{"formula": "Ta2N", "sg": "P-3m1", "case": "free-standing 2.45 nm thick (0001) film, 15 atomic layers, both faces Ta-terminated and cut 1.26 Å above the next N layer, 300 K, current along [11-20], by projection on atomic spheres", "xc": "r²SCAN", "G_layer/G_total (ballistic, layer 1 from the top, Ta) [%]": 8.2, "G_layer/G_total (ballistic, layer 2 from the top, N) [%]": 1.6, "G_layer/G_total (ballistic, layer 3 from the top, Ta) [%]": 8.3, "G_layer/G_total (ballistic, layer 4 from the top, Ta) [%]": 8.6, "G_layer/G_total (ballistic, layer 5 from the top, N) [%]": 1.8, "G_layer/G_total (ballistic, layer 6 from the top, Ta) [%]": 11.6}